Computed values

tetragonal Ru2LaMgGe2 (No. 99), Cu_Ru center, substituted fraction x = 1/8
functional: HSE
density of electronic states g(E) within roughly 0.4 eV on either side of the Fermi level: 0.398 states/eV per atom

orthorhombic TaScLa2O7 (No. 74), Sn_Sc center, substituted fraction x = 1/4
functional: GGA-PBEsol
substitutional energy: 6.4 eV

Cu8In6Sn6BiSb3 (Pm)
functional: r²SCAN
ΔHf: 0.0 eV per atom

Ni2Fe, slab model of the (001) surface, roughly 9 Å in thickness, outermost Fe sites occupied by Pt
functional: GGA-PBEsol
density of electronic states g(E) within roughly 0.2 eV on either side of the Fermi level: 1.013 states/eV per atom
electron spin polarization in an energy window around EF: -51.29 %
largest local magnetic moment (spin contribution): 2.762 μ_B

monoclinic Al2Ga2AsSb3 (No. 5)
functional: TM
computed largest Eg near the Fermi energy: 0.811 eV
computed highest occupied to lowest unoccupied eigenvalue gap: 0.811 eV

Pd3Au4 (Immm), neutral Pd-on-Au antisite (next to 4 Au and 8 Pd), 35-atom cell
functional: TM
density of electronic states g(E) within roughly 0.4 eV on either side of the Fermi level: 0.822 states/eV per atom

Ti3Mn2 (P4/mmm), Re substituting for Mn (site 1 of 2), 1 in 16
functional: GGA-PBEsol
substitutional energy: -0.1 eV

Ba2SrZn2Ga2 (R-3m), (11-20) surface, 11.2 Å film
functional: optB88-vdW
remark: doubtful: it includes the strain energy of another functional's geometry
surface energy γ: 0.6 J m-2

6H-SiC (P63mc), Pd substituting for Si (site 3 of 3), 1 in 24
functional: PBEsol+DMFT
largest long-lived d-shell local moment in the paramagnetic state: 0.052 μ_B
largest instantaneous d-electron local moment: 0.901 μ_B

monoclinic HoNa3Cl6 (010) (No. 14), slab thickness = 3.6 Å
functional: GGA-PBEsol
mean nearest-neighbor separation: 2.553 Å
vertical distance between the film's topmost and bottommost nuclei: 2.782 Å
minimum atomic pair distance r_min: 2.508 Å

triclinic La6Ge2AsTe3 (No. 2), v_Te^0 center (site 2 of 2), 36-atom host supercell, chemical potentials taken from the elemental phases
functional: LDA
remark: doubtful: it includes the strain energy of another functional's geometry
E_f: 4.2 eV

La3Pt2NiSn3, (10-10) film, about 13 Å thick (on the ordered crystal's own axes), with Y for the outermost La
functional: SOGGA
WF: 3.4 eV

orthorhombic In3NAsSb (No. 44), Al_In center (site 1 of 3), substituted fraction x = 1/15
functional: GGA-PBEsol
remark: doubtful: it relaxed to a cell whose proportions differ from the given one's by over 8%
substitutional energy: -1.0 eV

TcSi (P213)
functional: HSE
density of electronic states g(E) within roughly 0.4 eV on either side of the Fermi level: 0.502 states/eV per atom

orthorhombic Co5Mn6Ge (No. 65)
functional: PET-OMat-S (machine-learned potential)
remark: without LO-TO splitting
top zone-centre optical mode: 290 1/cm

tetragonal Co2RhMgC (No. 123), C_Co^0 center, calculated in a cell of 30 atoms
functional: HSE
remark: doubtful: the run may have ended in a false, metastable or unconverged electronic or spin state
density of electronic states g(E) within roughly 0.4 eV on either side of the Fermi level: 0.236 states/eV per atom
electron spin polarization in an energy window around EF: -1.73 %
net spin magnetic moment per cell: 16.9 μ_B
largest local magnetic moment (spin contribution): 1.804 μ_B